With r2SCAN meta-GGA, we obtain for tetragonal Ru3Ti2Y (P4/mmm, tetragonal) an average interband ε₂ between 800 and 2500 nm of 20.
With r2SCAN meta-GGA, we obtain for tetragonal Rh2TcTi3 (P4/mmm, tetragonal) a nearest-neighbour Ti–Tc distance of 2.64 Å and a nearest-neighbour Ti–Rh distance of 2.65 Å.